Simulation summary

At the DFT-r2SCAN level, neutral H in an interstitial position in monoclinic K₂RuO₂F₄ (C2/m) (36-atom cell, from the pure elements) shows a formation energy of -1.14 eV.
At the optB88-vdW level, a neutral Pd self-interstitial in tetragonal PdIn₂ (I4/mcm) (24-atom cell, In-rich) (remark: doubtful: it includes the strain energy of another functional's geometry) shows a formation energy of 1.98 eV.
At the DFT-PBEsol level, a neutral Co-on-Ti antisite in cubic TiMnCoGa (F4̄3m) (32-atom cell, from the pure elements) shows a formation energy of 1.41 eV.
At the optPBE-vdW level, a neutral In-on-Ti antisite (14-fold site) in Ti5InGa2 (I4/mcm) (32-atom cell, from the pure elements) (remark: doubtful: it includes the strain energy of another functional's geometry) shows a formation energy of 0.68 eV.
At the MACE-MPA-0 (machine-learned potential) level, a neutral Sn-on-Au antisite (site 3 of 4) in tetragonal Au₉Ag₂Sn (P4/mmm) (24-atom cell, from the pure elements) shows a formation energy of -0.13 eV.
At the DFT-HSE06 level, neutral F in an interstitial position in tetragonal SrCu₂B₂O₆ (I4/mcm) (44-atom cell, from the pure elements) (remark: not the ground state; doubtful: it includes the strain energy of another functional's geometry) shows a formation energy of -0.69 eV.
According to optB88-vdW, a neutral Ir vacancy defect (site 1 of 2) in tetragonal La₈Ir₅Ni (I4̄) (28-atom cell, from the pure elements) (remark: doubtful: it includes the strain energy of another functional's geometry) has a formation energy of 1.19 eV.
According to MACE-MPA-0 (machine-learned potential), a neutral Mg vacancy defect in orthorhombic MgPd₃O₆ (Cmmm) (40-atom cell, from the pure elements) has a formation energy of 7.10 eV.
According to DFT (LDA), a neutral As vacancy in Ca5As4P4 (C2/m) (26-atom cell, from the pure elements) (remark: doubtful: it includes the strain energy of another functional's geometry) has a formation energy of 1.86 eV.
According to DFT (LDA), a neutral Sn-on-Se antisite (next to 3 Ge and 3 Sn) in monoclinic Sn₃Ge₄Se₂Te₅ (Cm) (42-atom cell, from the pure elements) (remark: doubtful: it includes the strain energy of another functional's geometry) has a formation energy of 1.38 eV.
According to vdW-DF2, a neutral Fe vacancy defect (next to 8 Fe, 2 Ni, 1 Pd and 1 Pt) in monoclinic Fe₉PtPdNi (Pm) (24-atom cell, from the pure elements) (remark: doubtful: it includes the strain energy of another functional's geometry) has a formation energy of 0.57 eV.
At the AM05 level, a neutral Zn vacancy defect in trigonal Cd₃ZnS₂Te₂ (P3m1) (32-atom cell, from the pure elements) (remark: doubtful: it includes the strain energy of another functional's geometry) shows a formation energy of 2.52 eV.
According to DFT (LDA), a neutral Ge vacancy defect in rhombohedral Ni₄Ga₃Ge (R3) (32-atom cell, from the pure elements) (remark: doubtful: it includes the strain energy of another functional's geometry) has a formation energy of 2.16 eV.
At the DFT-r2SCAN level, a neutral Pb-on-Cd antisite (site 1 of 4) in triclinic PbCd₂Te₃ (P1) (36-atom cell, from the pure elements) shows a formation energy of 0.58 eV.
At the DFT-PBEsol level, a neutral Mo vacancy defect in rhombohedral Nb₃W₃Mo₂ (R3̄m) (32-atom cell, from the pure elements) shows a formation energy of 4.07 eV.
At the DFT-PBEsol level, a neutral Zn-on-Zr antisite in hexagonal ZrZn₃ (P6₃/mmc) (24-atom cell, Zn-rich) shows a formation energy of 0.87 eV.
At the DFT-PBEsol level, a neutral Si vacancy defect (10-fold site) in orthorhombic IrCo₃Si₂ (Pmc2₁) (24-atom cell, from the pure elements) shows a formation energy of 3.54 eV.
According to rev-vdW-DF2, a neutral Se vacancy defect (site 1 of 3) in monoclinic W₃VS₅Se₃ (Pm) (24-atom cell, from the pure elements) (remark: doubtful: it includes the strain energy of another functional's geometry) has a formation energy of 2.95 eV.
At the BEEF-vdW level, a neutral Ga vacancy defect in hexagonal V₃GaC₂ (P6₃/mmc) (48-atom cell, from the pure elements) (remark: doubtful: it includes the strain energy of another functional's geometry) shows a formation energy of 2.23 eV.
At the DFT-r2SCAN level, a neutral Sn vacancy in Y5SnSi2 (I4/mcm) (32-atom cell, from the pure elements) shows a formation energy of 4.10 eV.
According to OFR2, a neutral Ga-on-Sb antisite (next to 4 In) in In4Ga2As3Sb3 (Pm) (24-atom cell, from the pure elements) (remark: doubtful: it includes the strain energy of another functional's geometry) has a formation energy of 1.01 eV.
According to DFT (LDA), a neutral Ba self-interstitial in trigonal Ba₂Sr₇ (P3̄m1) (36-atom cell, Ba-rich) (remark: doubtful: it includes the strain energy of another functional's geometry) has a formation energy of 1.82 eV.
At the DFT-PBEsol level, a neutral Sc-on-Y antisite in cubic YScAgIn (F4̄3m) (32-atom cell, from the pure elements) shows a formation energy of 0.08 eV.
At the optB88-vdW level, a neutral S-on-Se antisite (site 3 of 5) in Pb5SnSSe5 (P1) (36-atom cell, from the pure elements) (remark: doubtful: it includes the strain energy of another functional's geometry) shows a formation energy of -0.19 eV.